Simulation summary

Formula	Symmetry	System	Method	Remark	Effective mass of electrons [m₀]	observed
C10H6Al2F4N4	C2/m	-	rVV10	-	3.24	-
Mg2Zn3Te5	Imm2	-	r²SCAN	-	0.15	-
InGa6P7	I-4m2	+2% biaxial strain in the (110) plane	PBEsol	doubtful	0.31	-
C4H20B4Cl2P2O6	P-1	-	rVV10	doubtful	8.40	-
Al7Sb5As2	R3m	-	PBEsol	-	0.18	-
Al4PBiSb2	I-42m	-	PBEsol	-	0.12	-
Cs2YbBrCl3	Cmmm	-	mTASK	-	0.66	-
ordered Sn2HgS1.5Te1.5	Pm	-	r2SCAN+rVV10	-	0.17	-
cadmium metaborate	I4/m	-2.4% uniaxial strain along [001]	PBEsol	-	0.60	-
CdLi2SiTe4	I-42m	-	PBEsol	doubtful	0.23	-
InAl5P2As4	P3m1	-1.5% biaxial strain in the (0001) plane, other dimensions held	r2SCAN+D3(BJ)	-	0.33	-
Cs2CdGeO4	I-4	-	r²SCAN	-	0.38	-
silver chromium thiophosphate	P2/c	-	r2SCAN+rVV10	not the ground state	1.50	-
As2S2Se	R3m	+1% biaxial strain in the (0001) plane	rev-vdW-DF2	-	0.19	-
Tl2PbZn2S4	C2/m	on the lattice of Cs2PbZn2S4	PBEsol	-	0.27	-
C4H20B4F2N2O6	P-1	at 3 GPa	HISS+SOC	doubtful	2.24	-
zinc thiogallate	P-3m1	-	HSE06+D3	-	0.26	-
Ca4ZnO5	I4	-	AM05	-	0.40	-
strontium orthovanadate	C2	-0.8% biaxial strain in the (001) plane	r²SCAN	doubtful	2.25	-
BaSnO3	R-3	at 10 GPa	vdW-DF2	-	0.38	BaSnO3 (cubic perovskite, Pm-3m): electron mass = 0.19 m_e (film, 1.6e+19 carriers per cm³, at or below this carrier density)
C6H4ClN3	Fdd2	-	r2SCAN+D3(BJ)	doubtful	2.92	-
calcium metatantalate	C2/m	-	r²SCAN	-	1.22	-
BeCd3S4	I-42m	+1% uniaxial strain along [110]	TASK	-	0.25	-
CaB2F8	P-3m1	+1.6% biaxial strain in the (0001) plane	mBEEF	-	0.94	-
C2H7N3O2	P-1	at 4 GPa	r2SCAN+D3(BJ)	-	2.81	-
Sn2H2Cl4	P21/c	at 1 GPa	GLLB-SC	doubtful	1.54	-
Ba3SrGe2O6	P-3m1	+1% biaxial strain in the (10-10) plane	HSE06	doubtful	0.94	-
Pb2Mg2SSe3	P4mm	+3% biaxial strain in the (110) plane, other dimensions held	GLLB-SC	doubtful	0.43	-
GeH3BCl5NSi	P21/m	at 2 GPa	rVV10	-	1.92	-
TlVF8	Amm2	+2% uniaxial strain along [001], other dimensions held	PBEsol	-	0.50	-
CsKNH5	Cm	-	HSE06	-	0.97	-
SrGeF	R-3m	-	MGGAC	-	0.14	-